DFT results

With DFT-r2SCAN, we obtain for an O atom (bonded to 1 In and 2 Ga; 3.36 Å from the defect) at an O vacancy (charge 0; the missing O was bonded to 3 Ga; nearest metals Ga at 1.5 Å, Ga at 1.7 Å, Ga at 2.6 Å, Ga at 3.4 Å and Zn at 3.4 Å) in amorphous multicomponent oxide with In, Ga and Zn cations in a mole ratio of 1:2:1 (remark: such values missed their lab check; a learned potential made the glass) a quadrupole coupling C_Q of ¹⁷O of 4.68 MHz and a field-gradient asymmetry η of 0.11.
With HSE06 on r2SCAN geometries, we obtain for an O atom (bonded to 1 In, 1 Ga and 1 Zn; 3.25 Å from the defect) at an O vacancy (charge 0; the missing O was bonded to 1 In, 1 Ga and 2 Zn; nearest metals Zn at 1.5 Å, Ga at 2.0 Å, Zn at 2.3 Å, In at 2.9 Å and Ga at 3.3 Å) in InGaZnO$_{4}$ in the amorphous phase (remark: such values missed their lab check; a learned potential made the glass) a quadrupole coupling C_Q of ¹⁷O of 5.23 MHz.
Calculations on an O atom (bonded to 1 In and 3 Zn at 1.92 to 2.12 Å) in amorphous multicomponent oxide with In, Ga and Zn cations in a mole ratio of 1:3:6 (sample 3, generated by quenching, no defect introduced) with r2SCAN with semicore states (remark: such values missed their lab check; a learned potential made the glass) yield a quadrupole coupling C_Q of ¹⁷O of 2.98 MHz.
With LAK on r2SCAN geometries, we obtain for an O atom (bonded to 3 In and 1 Ga; 3.28 Å from the defect) at an O vacancy holding two H (charge 0; as two H on metals; the missing O was bonded to 1 In, 1 Ga and 2 Zn; nearest metals Zn at 2.0 Å, Zn at 2.0 Å, Ga at 2.5 Å, In at 2.8 Å and Zn at 3.1 Å) in amorphous multicomponent oxide with In, Ga and Zn cations in a mole ratio of 2:1:2 (remark: such values missed their lab check; a learned potential made the glass; includes a lasting rearrangement of the glass) a quadrupole coupling C_Q of ¹⁷O of 3.09 MHz.
With LAK on r2SCAN geometries, we obtain for an O atom (bonded to 2 In and 2 Zn; 3.63 Å from the defect) at an O vacancy holding two H (charge +2; as one H on metal and a hydroxyl; the missing O was bonded to 2 In and 2 Zn; nearest metals Zn at 1.9 Å, In at 2.0 Å, In at 2.3 Å, Zn at 3.0 Å and Zn at 3.5 Å) in amorphous indium-zinc oxide (1:2 In:Zn) (remark: such values missed their lab check; a learned potential made the glass) a quadrupole coupling C_Q of ¹⁷O of 2.25 MHz.
With DFT-r2SCAN, we obtain for an O atom (bonded to 1 In, 1 Ga and 2 Zn at 1.84 to 2.14 Å) in amorphous multicomponent oxide with In, Ga and Zn cations in a mole ratio of 1:3:2 (sample 2, generated by quenching, no defect introduced) (remark: such values missed their lab check; a learned potential made the glass) a quadrupole coupling C_Q of ¹⁷O of 2.89 MHz and a field-gradient asymmetry η of 0.61.
Calculations on an O atom (bonded to 3 In at 2.03 to 2.07 Å) in amorphous In-Ga oxide (In:Ga = 3:1) (defect-free, quenched sample 2) with r2SCAN with semicore states (remark: such values missed their lab check; a learned potential made the glass) yield a quadrupole coupling C_Q of ¹⁷O of 5.40 MHz.
Calculations on an O atom (bonded to 3 In and 1 Zn; 2.58 Å from the defect) at an O vacancy holding one H (charge -1; as H on metal; the missing O was bonded to 3 In and 1 Zn; nearest metals Zn at 1.6 Å, In at 2.1 Å, In at 2.2 Å, In at 3.6 Å and In at 3.7 Å) in amorphous multicomponent oxide with In, Ga and Zn cations in a mole ratio of 4:1:1 with LAK on r2SCAN geometries (remark: such values missed their lab check; a learned potential made the glass; it may ionize in a larger cell; metals trap two of the electrons, and in HSE06 such forms are almost never as stable as charge +1; includes a lasting rearrangement of the glass) yield a quadrupole coupling C_Q of ¹⁷O of 2.88 MHz.
Calculations on an O atom (bonded to 2 In, 1 Ga and 1 Zn; 2.59 Å from the defect) at an O vacancy holding one H (charge -1; as H on metal; the missing O was bonded to 3 In and 1 Ga; nearest metals Ga at 1.7 Å, In at 2.4 Å, In at 2.6 Å, In at 2.9 Å and In at 3.4 Å) in amorphous multicomponent oxide with In, Ga and Zn cations in a mole ratio of 3:1:1 with DFT-r2SCAN (remark: such values missed their lab check; a learned potential made the glass; it may ionize in a larger cell; metals trap two of the electrons, and in HSE06 such forms are almost never as stable as charge +1; includes a lasting rearrangement of the glass) yield a quadrupole coupling C_Q of ¹⁷O of 2.16 MHz and a field-gradient asymmetry η of 0.44.
Calculations on an O atom (bonded to 4 In; 3.77 Å from the defect) at interstitial H (charge +1; as a hydroxyl; nearest metals In at 2.5 Å, In at 2.6 Å, In at 2.7 Å, In at 2.7 Å and In at 2.7 Å) in amorphous In2O3 with LAK on r2SCAN geometries (remark: such values missed their lab check; a learned potential made the glass; the sign means little, as η is near 1) yield a quadrupole coupling C_Q of ¹⁷O of -1.88 MHz.
With HSE06 on r2SCAN geometries, we obtain for an O atom (bonded to 4 Zn; 3.43 Å from the defect) at interstitial H (charge +1; as a hydroxyl; nearest metals Zn at 2.3 Å, Zn at 2.4 Å, Zn at 2.4 Å, In at 2.5 Å and Zn at 2.6 Å) in amorphous multicomponent oxide with In, Ga and Zn cations in a mole ratio of 1:1:4 (remark: such values missed their lab check; a learned potential made the glass; includes a lasting rearrangement of the glass) a quadrupole coupling C_Q of ¹⁷O of 2.15 MHz.
Calculations on an O atom (bonded to 1 In and 2 Ga; 2.72 Å from the defect) at interstitial H (charge +1; as a hydroxyl; nearest metals Ga at 2.4 Å, In at 2.7 Å, Ga at 3.0 Å, Ga at 3.0 Å and In at 3.1 Å) in amorphous indium-gallium oxide (1:1 In:Ga) with LAK on r2SCAN geometries (remark: such values missed their lab check; a learned potential made the glass) yield a quadrupole coupling C_Q of ¹⁷O of 5.41 MHz.
With LAK on r2SCAN geometries, we obtain for an O atom (bonded to 2 In and 2 Zn; 3.97 Å from the defect) at an O vacancy (charge 0; the missing O was bonded to 2 In, 1 Ga and 1 Zn; nearest metals In at 1.9 Å, In at 2.2 Å, Ga at 2.4 Å, Zn at 3.0 Å and Zn at 3.4 Å) in amorphous multicomponent oxide with In, Ga and Zn cations in a mole ratio of 2:1:3 (remark: such values missed their lab check; a learned potential made the glass; includes a lasting rearrangement of the glass) a quadrupole coupling C_Q of ¹⁷O of 3.40 MHz.
Calculations on an O atom (of a hydroxyl; neighbours Ga at 2.03 Å (which has 5 O), In at 2.30 Å (4 O); H at 0.980 Å; 0.98 Å from the defect) at interstitial H (charge -1; as a hydroxyl; nearest metals Ga at 2.4 Å, Ga at 2.7 Å, In at 2.7 Å, Ga at 2.8 Å and Ga at 3.1 Å) in amorphous In-Ga-Zn oxide (In:Ga:Zn = 2:1:1) with HSE06 on r2SCAN geometries (remark: such values missed their lab check; a learned potential made the glass; the structure isn't a minimum in HSE06; it may ionize in a larger cell; metals trap two of the electrons, and in HSE06 such forms are almost never as stable as charge +1; the sign means little, as η is near 1) yield a quadrupole coupling C_Q of ¹⁷O of 5.43 MHz and a field-gradient asymmetry η of 0.91.
With HSE06 on r2SCAN geometries, we obtain for an O atom (bonded to 3 Ga; 2.85 Å from the defect) at an O vacancy holding one H (charge -1; as H on metal; the missing O was bonded to 3 Ga; nearest metals Ga at 1.6 Å, Ga at 1.9 Å, Ga at 2.4 Å, Ga at 3.2 Å and Ga at 3.5 Å) in Ga$_{2}$O$_{3}$ in the amorphous phase (remark: such values missed their lab check; a learned potential made the glass; metals trap two of the electrons, and in HSE06 such forms are almost never as stable as charge +1) a quadrupole coupling C_Q of ¹⁷O of 5.64 MHz.
Calculations on an O atom (bonded to 3 In; 3.31 Å from the defect) at interstitial H (charge -1; as a hydroxyl; nearest metals In at 2.6 Å, In at 2.8 Å, In at 2.9 Å, Ga at 3.0 Å and In at 3.1 Å) in amorphous multicomponent oxide with In, Ga and Zn cations in a mole ratio of 2:2:1 with HSE06 on r2SCAN geometries (remark: such values missed their lab check; a learned potential made the glass; the structure isn't a minimum in HSE06; metals trap two of the electrons, and in HSE06 such forms are almost never as stable as charge +1; includes a lasting rearrangement of the glass) yield a quadrupole coupling C_Q of ¹⁷O of 7.08 MHz.
With r2SCAN with semicore states, we obtain for an O atom (bonded to 3 In and 1 Ga at 2.05 to 2.24 Å) in amorphous indium-gallium oxide (2:1 In:Ga) (sample 1, generated by quenching, no defect introduced) (remark: such values missed their lab check; a learned potential made the glass) a quadrupole coupling C_Q of ¹⁷O of -1.98 MHz.
With DFT-r2SCAN, we obtain for an O atom (bonded to 2 In and 2 Zn; 3.27 Å from the defect) at an O vacancy (charge +2; the missing O was bonded to 1 In and 2 Zn; nearest metals Zn at 2.2 Å, In at 2.6 Å, Zn at 2.9 Å, Zn at 3.2 Å and In at 3.2 Å) in amorphous In-Ga-Zn oxide (In:Ga:Zn = 3:1:2) (remark: such values missed their lab check; a learned potential made the glass) a quadrupole coupling C_Q of ¹⁷O of 2.04 MHz and a field-gradient asymmetry η of 0.88.
With DFT-r2SCAN, we obtain for an O atom (bonded to 4 Zn; 3.30 Å from the defect) at interstitial H (charge -1; as a hydroxyl; nearest metals Zn at 2.4 Å, Zn at 2.4 Å, Zn at 2.6 Å, Zn at 2.8 Å and Zn at 2.9 Å) in amorphous In-Zn oxide (In:Zn = 1:5) (remark: such values missed their lab check; a learned potential made the glass; it may ionize in a larger cell; metals trap two of the electrons, and in HSE06 such forms are almost never as stable as charge +1; includes a lasting rearrangement of the glass) a quadrupole coupling C_Q of ¹⁷O of 1.13 MHz and a field-gradient asymmetry η of 0.53.
With LAK on r2SCAN geometries, we obtain for an O atom (bonded to 3 Ga and 1 Zn; 2.92 Å from the defect) at an O vacancy holding one H (charge +1; as H on metal; the missing O was bonded to 3 Ga; nearest metals Ga at 1.8 Å, Ga at 2.2 Å, Ga at 2.4 Å, Ga at 3.3 Å and Ga at 3.5 Å) in amorphous gallium-zinc oxide (5:1 Ga:Zn) (remark: such values missed their lab check; a learned potential made the glass) a quadrupole coupling C_Q of ¹⁷O of 2.45 MHz.
With HSE06 on r2SCAN geometries, we obtain for an O atom (bonded to 2 Ga and 2 Zn; 2.89 Å from the defect) at an O vacancy holding one H (charge -1; as H on metal; the missing O was bonded to 2 Ga and 2 Zn; nearest metals Zn at 1.9 Å, Ga at 2.1 Å, Ga at 2.1 Å, Zn at 2.2 Å and Zn at 3.2 Å) in amorphous gallium-zinc oxide (1:1 Ga:Zn) (remark: such values missed their lab check; a learned potential made the glass; metals trap two of the electrons, and in HSE06 such forms are almost never as stable as charge +1; the sign means little, as η is near 1) a quadrupole coupling C_Q of ¹⁷O of -3.34 MHz.